Q: What does HSE06 on r2SCAN geometries give for an In atom (bonded to 6 O; 3.77 Å from the defect) at an O vacancy (charge +2; the missing O was bonded to 2 Ga and 1 Zn; nearest metals Ga at 1.6 Å, Zn at 1.9 Å, Zn at 2.5 Å, Ga at 2.8 Å and Zn at 3.1 Å) in InGaZnO4 in the amorphous state (remark: such values missed their lab check, which had only other elements; a learned potential made the glass; includes a lasting rearrangement of the glass)?
A: The ¹¹⁵In quadrupolar coupling constant C_Q is -234 MHz.